First-principles data

With r²SCAN+rVV10 shifted to the HSE06 gap, we obtain for C14H12F3NO4 [P-1] a n(0) of 1.75, an optical permittivity ε_opt of 3.05, an optical constant n at 589 nm of 1.84, a long-wavelength birefringence of 0.514, a refractive-index anisotropy at 589 nm of 0.685 and a direct absorption edge (α = 1 μm⁻¹) of 3.27 eV.
Calculations on PoSeS [#11] with r²SCAN shifted to the HSE06 gap + SOC yield a n(0) of 4.52, an optical permittivity ε_opt of 20.4, an optical constant n at 589 nm of 4.93, a long-wavelength birefringence of 0.617, a refractive-index anisotropy at 589 nm of 0.081 and a direct absorption edge (α = 1 μm⁻¹) of 0.67 eV.
With r²SCAN+rVV10 shifted to the HSE06 gap, we obtain for Ba4Sb2O [#11] a n(0) of 2.85, an optical permittivity ε_opt of 8.14, an optical constant n at 589 nm of 3.70, a long-wavelength birefringence of 0.092, a refractive-index anisotropy at 589 nm of 0.461 and a direct absorption edge (α = 1 μm⁻¹) of 1.50 eV.
Calculations on actinium magnesium rhenium oxide (AcMgReO6) [#149] with r²SCAN shifted to the HSE06 gap yield a n(0) of 2.17, an optical permittivity ε_opt of 4.73, an optical constant n at 589 nm of 2.28, a long-wavelength birefringence of 0.035, a refractive-index anisotropy at 589 nm of 0.046 and a Vd of 14.